- SmNiP (samarium nickel phosphide) (P6_3/mmc), (0001)-oriented surface, no spin: r2SCAN meta-GGA γ_surf 1.78 J/m²
- Mg4ZnS5 (magnesium zinc sulfide) (I-4), (312)-oriented surface: r2SCAN meta-GGA γ_surf 0.65 J/m²
- UVC2 (uranium vanadium carbide) (Pnma), (101)-oriented surface: r2SCAN meta-GGA γ_surf 2.62 J/m²
- AgGaSe2 (P-4m2), (113) surface: r2SCAN+rVV10 γ_surf 0.49 J/m²
- silicon monotelluride (R3m), (01-12)-oriented surface: r2SCAN meta-GGA γ_surf 0.24 J/m²
- ZrAu3 (Pmmn), (011) surface: r2SCAN+rVV10 γ_surf 1.56 J/m²
- intermetallic HfCoPb (F-43m), (110)-oriented surface, no spin: r2SCAN meta-GGA γ_surf 1.48 J/m²
- MnV2O5 (manganese vanadium oxide) (Cmcm), (110)-oriented surface: r2SCAN+U γ_surf 0.84 J/m²
- Y17InIr6O36 (yttrium indium iridium oxide) (P1), (011)-oriented surface: r2SCAN meta-GGA (remark: may be polar) γ_surf 1.57 J/m²
- Ta3In (Pm-3n), (321) surface: r2SCAN meta-GGA γ_surf 2.21 J/m²
- indium titanate (Pnma), (100)-oriented surface: r2SCAN meta-GGA γ_surf 1.01 J/m²
- Ir3AsSe7 (R3), (10-11)-oriented surface: r2SCAN+rVV10 γ_surf 1.13 J/m²
- CuMgInTe3 (copper magnesium indium telluride) (P-4), (103)-oriented surface: r2SCAN meta-GGA (remark: may be polar) γ_surf 0.40 J/m²
- YZr3N4 (yttrium zirconium nitride) (C2/m), (101)-oriented surface: r2SCAN meta-GGA γ_surf 1.48 J/m²
- intermetallic Nb6InAl (Pm-3), (201)-oriented surface: r2SCAN meta-GGA γ_surf 2.06 J/m²
- indium orthovanadate-V, (111)-oriented surface: r2SCAN meta-GGA γ_surf 0.84 J/m²
- intermetallic Fe7Pt (Im-3m), (321)-oriented surface: r2SCAN meta-GGA γ_surf 2.53 J/m²
- Sr23Hf4OsO32 (strontium hafnium osmium oxide) (Cmmm), (100)-oriented surface: r2SCAN meta-GGA γ_surf 1.45 J/m²
- nickelous sulfate (Cmcm), (112)-oriented surface: r2SCAN meta-GGA γ_surf 0.64 J/m²
- perovskite potassium trifluoromagnesate, (310)-oriented surface: r2SCAN meta-GGA γ_surf 0.78 J/m²
- TaLiTeO6 (R3), (11-23)-oriented surface: r2SCAN meta-GGA (remark: may be polar) γ_surf 1.43 J/m²
- barium aluminum pentafluoride (P2_12_12_1), (001)-oriented surface: r2SCAN meta-GGA γ_surf 0.41 J/m²
- K3NaSe2 (potassium sodium selenide) (P2_1/m), (011)-oriented surface: r2SCAN+rVV10 γ_surf 0.39 J/m²
- BaSr4O5 (barium strontium oxide) (C2/m), (101)-oriented surface: r2SCAN meta-GGA γ_surf 0.56 J/m²